Formula & Space group & Case & Theory & Result \\
\hline
Al5 Ga1 N4 P2 & P3m1 & at p = 3 GPa & DFT (r2SCAN) & a 3.316 Å; unit-cell edge length c 16.41 Å; mass density 3.427 g/cm^3; mean distance to the closest neighbouring atom 1.967 Å; min. Ga–1NN distance 1.968 Å; longest Ga–X distance (X = first-shell neighbor) 2.192 Å \\
Pt-Ag-Cu compound Pt$_3$Ag$_2$Cu & P-3m1 & uniaxial strain ε = -1% along [11-20] & DFT (r2SCAN) & a 2.770 Å; unit-cell edge length c 13.78 Å; mass density 15.79 g/cm^3; mean distance to the closest neighbouring atom 2.683 Å; min. Pt–1NN distance 2.624 Å; longest Pt–X distance (X = first-shell neighbor) 2.889 Å \\